First-principles data

We ran r²SCAN on r²SCAN+rVV10 geometries on a Cl atom (bonded to Hf, and to Al of the surface) of intact adsorbed HfCl4 on amorphous Al2O3 with 7.2 OH groups/nm² (θ = 0.90 nm⁻²) (remark: one small patch, and a learned potential made the glass; the surface is metastable, as it has a lower form; a bond of the surface opens) and found that its initial-state Bader charge of Cl (no core hole) is -0.74 e, its final-state Bader charge of Cl, including the core-hole charge is 0.01 e and its adsorbate's uptake of Bader electrons in response to core ionisation (overstates the charge transfer) is 0.15.
When hydroxylated rutile SnO2(110), with 4.7 terminal OH and 4.7 bridging OH per nm², after replacing 0.8 OH per nm² by F (surface area of 1.29 nm² per cell) is calculated with HSE06//r²SCAN+rVV10 (remark: sensitive to the slab's thickness), the valence band maximum of the slab's upper half relative to vacuum is -8.54 eV and the LUMO level of the upper half of the slab relative to vacuum is -5.18 eV.
When a cluster of 5 Cu atoms on α-cristobalite SiO2(101) with 4.9 surface Cl per nm² (not reacted with the substrate) is calculated with r²SCAN+rVV10 (remark: this method missed its lab check; the flat form isn't level), the energy of the heaped or upright form less the flat-lying form is -0.41 eV.
We ran RPBE at r²SCAN's lattice on a nearest-neighbor H(i)–Vac(Ga) pair in wurtzite gallium nitride in P63mc, no. 186 (charge state -2, Cs symmetry) and found that its H-N bond distance at the defect site is 1.038 Å and its H···A distance (A = nearest acceptor faced by the defect H, here N) is 2.458 Å.